formula, symmetry, system, theory, remark, result, lab value
Ta4CN3, No. 187, -, r2SCAN, -, ΔHf -1.09 eV/atom, -
YTcRu, Amm2, -, r2SCAN, -, magnetic moment 0.00 μB/atom, -
Tm2Mo2O7, No. 88, -, r2SCAN+U, -, volume per atom 12.1 Å³/atom, -
CoAl(BO3)2, R-3, temperature: 300, Boltzmann equation in the hybrid HSE06, -, "mean phonon thermal conductivity at 300 K from Boltzmann transport with the HSE06 hybrid functional 46.23 W/mK; smallest principal value of the HSE06 BTE lattice thermal conductivity tensor at 300 K 39.67 W/mK; κL anisotropy (max/min) at 300 K from the HSE06 phonon BTE 1.25; average phonon broadening relative to mode frequency at 300 K from the BTE with the HSE06 hybrid functional 0.52 %; proportion of lattice thermal conductivity due to interband phonon tunnelling at 300 K (Boltzmann transport, HSE06) 0.65 %", -
Y4CuTe4, No. 62, -, r2SCAN, -, shear modulus G 28 GPa; elastic modulus (E) 73 GPa, -
Bi3Ni2MnO3(PO4)3, No. 2, -, r2SCAN+U, the magnetic order is undecided, maximum local moment m_max 4.19 μB; magnetic polarization J 0.00 T; magnetic energy difference ΔE = E_other − EFM (lowest-energy other order) -3 meV per magnetic atom, -
AgGa5S8, P-42m, -, r2SCAN's bands fitted to HSE06's (with spin-orbit coupling), -, HSE06+SOC band gap of the bands used 2.32 eV, -
Mn3Te, P-1, -, r2SCAN, -, calculated density 6.41 g cm⁻³; formation energy with respect to competing phases 317 meV atom⁻¹; cohesive energy (E_coh) 2.98 eV/atom; electronic density of states at the Fermi level N(EF) 0.28 per eV per atom, -
AcAlS3, No. 62, -, time-dependent r2SCAN, -, energy loss at the strongest EEL peak by time-dependent density functional theory 23.1 eV, -
hexagonal TiB2, -, spin-orbit: if heavy, "phonons alone in r2SCAN, at 300 K", -, "phonon-limited electrical resistivity at 300 K 6.69 μΩ·cm; electron λ_mfp (300 K, r2SCAN, any SOC correction applied) 37.8 nm", "resistivity = 6.6 μΩ cm (single crystal, 298 K)"
LiFeTi2O6, No. 146, -, "r2SCAN+U, an upper bound", -, polar well depth 42.4 meV atom⁻¹; energy barrier for polarization reversal 85.1 meV atom⁻¹, -
CaAl3, No. 166, spin-orbit: if heavy, r2SCAN with the coupling to phonons, -, "γ (r2SCAN, with SOC correction if any) 6.20 mJ/(mol K²)", -
ScTi4N5, No. 12, -, r2SCAN, -, volume per atom 9.8 Å³/atom, -
PbHfO3, No. 161, -, "Meep, on r2SCAN+rVV10 with the gap of HSE06", -, wire-grid extinction ratio (ER) at λ = 193 nm 33.9 dB; WGP transmission T (λ = 193 nm) 18 %, -
Y2Zr3O9, No. 2, -, HSE06, -, theoretical E_gap 5.32 eV, -
Li4Cu2Te3, No. 164, -, r2SCAN+D4, -, magnetic moment 0.00 μB/atom, -
YTiN2, R-3m, -, "r2SCAN, from the Fermi surface", -, ⟨ωp⟩ 5.30 eV, -
CrSiS3, No. 12, -, r2SCAN+rVV10, -, ΔHf -0.85 eV/atom, -
AgAl2AsTe2, No. 119, -, r2SCAN+rVV10, -, volume per atom 27.6 Å³/atom, -
Fe2RuTe3Se3, No. 31, "(310) surface plane, ISPIN = 1", r2SCAN+rVV10, -, surface energy σ 0.95 J m⁻², -
SnGeTe2, No. 11, -, r2SCAN, -, calculated density 6.11 g cm⁻³; formation energy with respect to competing phases 45 meV atom⁻¹; cohesive energy (E_coh) 3.03 eV/atom, -
NaBi3S5, No. 12, -, "r2SCAN, of the electrons alone, at long wavelengths", -, Δn 0.482; refractive index n 3.164, -
Cs2SbAs, P212121, -, r2SCAN+rVV10, -, volume per atom 41.8 Å³/atom, -
LiGa2Al4SnAs7, No. 160, -, HSE06, -, theoretical smallest valence-to-conduction band separation at the same k-point 1.59 eV, -